Calculated properties

We ran DFT-r2SCAN on the (101) surface of Mg5Zr4 (I4/mmm) (7.6 Å film) and found that its DOS within ~0.2 eV of EF is 1.000 states/eV per atom.
When the (11-20) facet of AgCoCu5 (R3m, rhombohedral) (thickness t = 6.5 Å) is calculated with DFT-PBEsol (remark: doubtful), the DOS within ~0.2 eV of EF is 0.552 states/eV per atom.
When the (110) facet of Ag3La5 (P4/mmm, tetragonal) (thickness t = 10.6 Å) is calculated with DFT-r2SCAN, the average nearest-neighbor distance is 3.172 Å, the separation of the film's two opposite outermost atomic planes is 8.325 Å and the separation of the closest pair of atoms is 3.085 Å.
We ran DFT-r2SCAN on the Mn_Cu defect in CuSbTe (Pnma, orthorhombic) (site fraction 1/8) (remark: doubtful) and found that its substitutional energy is 0.00 eV.
When Cl substituting for Br in Fr2ScTlBr6 (Fm-3m) (1 in 24) is calculated with DFT-HSE06, the a-axis length is 11.72 Å, the avg. dopant–NN distance is 2.468 Å and the volume change per atom is -0.460 %.
When the Ga_Pt defect (next to 6 Te) in Pt2Te3 (R-3m, rhombohedral) (25% Ga doping) is calculated with DFT-HSE06, the DOS within ~0.4 eV of EF is 0.357 states/eV per atom.
We ran HSE06+D3 on BrI3Ta (C2/m, monoclinic) and found that its average distance between Ta and its 7 nearest neighbours is 2.769 Å.
When the (11-20) facet of CaPt4Sn2Y (P-6m2, hexagonal) (thickness t = 4.5 Å) is calculated with rev-vdW-DF2 (remark: doubtful: it includes the strain energy of another functional's geometry), the γ_surf is 1.19 J/m².